{"formula": "α-aluminium oxide", "case": "C at the Al position next to C at the Al position (CAl–CAl)", "xc": "r2SCAN meta-GGA", "remark": "C_Al–C_Al(-6) may not be converged", "metastable (5-/6-) charge transition level above the VBM [eV]": 5.52}
{"formula": "baddeleyite-type hafnium dioxide", "case": "N at the O position next to an interstitial Li atom (N_O–Li_i)", "xc": "HSE06 hybrid DFT", "remark": "N_O–Li_i(+5) may not be converged", "metastable (5+/4+) charge transition level above the VBM [eV]": 1.38, "metastable (5+/4+) charge transition level below the CBM [eV]": 4.31}
{"formula": "monoclinic ZrO2", "sg": "P21/c", "case": "Nb on Zr's site next to Sr on Zr's site", "xc": "r2SCAN meta-GGA", "remark": "the host may rearrange around Nb_Zr–Sr_Zr(+1)", "metastable (+/0) charge transition level above the VBM [eV]": 0.42}
{"formula": "hafnium zirconate", "sg": "Pc", "case": "W at the Hf position next to Y at the Zr position (WHf–YZr), compositionally ordered alloy", "xc": "HSE06 hybrid DFT", "remark": "some electrons of W_Hf–Y_Zr(-7) may be the host's own; W_Hf–Y_Zr(-7) may not be converged", "metastable (6-/7-) charge transition level above the VBM [eV]": 5.39, "metastable (6-/7-) charge transition level below the CBM [eV]": 0.19}
{"formula": "monoclinic gallia", "case": "C at the O position next to In at the Ga position (CO–InGa)", "xc": "r2SCAN meta-GGA", "remark": "the host may rearrange around C_O–In_Ga(+2)", "metastable (2+/+) charge transition level above the VBM [eV]": 1.49}
{"formula": "alpha-quartz silicon dioxide", "sg": "P3_221", "case": "As at the Si position next to the Si vacancy (AsSi–VSi)", "xc": "r2SCAN meta-GGA", "remark": "As_Si–v_Si(-3) may not be converged", "metastable (2-/3-) charge transition level above the VBM [eV]": 4.27, "metastable (3-/4-) charge transition level above the VBM [eV]": 6.28}